gaseous SiH3Br (name: bromosilane) was studied in G0W0@ωB97X-D3(BJ)//ωB97X-D3(BJ) (remark: not checked against measurements), where its BE of occupied level 5 (levels counted from the highest, degeneracies grouped) equals 24.5 eV.
Within G0W0@ωB97X-D3(BJ)//ωB97X-D3(BJ), gaseous B(SH) (name: (sulfanyl)boron) (remark: not checked against measurements) is found to have a BE of occupied level 5 (levels counted from the highest, degeneracies grouped) of 24.2 eV.